Calculations on Y2LuScS6 (C2/m, monoclinic) with r2SCAN yield a mean distance from Lu to its 6 nearest neighbours of 2.656 Å and a mean distance from Sc to its 6 nearest neighbours of 2.582 Å. Calculations on Lu2Sc2InN5 (C2, monoclinic) with HSE06 yield a mean distance from Lu to its 6 nearest neighbours of 2.340 Å.